First-principles data

[LAK] ordered Sn₀.₅Ge₀.₅Se (P3m1), Bi_{Ge} (site 2 of 3), 1 in 9 (remark: doubtful: it includes the strain energy of another functional's geometry): substitutional energy = 0.48 eV
[DFT (PBEsol)] Mg2AuAg, (110) film, about 9 Å thick, with Pd for the outermost Ag (remark: doubtful): electronic density of states near the Fermi level (within about 0.2 eV) = 0.393 states/eV per atom
[DFT (r2SCAN)] Hf₅TiN₆ (P2/m), V_{Hf}[0] (site 3 of 3), 24-atom cell, from the pure elements: E_form = 2.28 eV
[PBEsol+DMFT] CoI₃ (R3̄): computed band-gap energy = 0.62 eV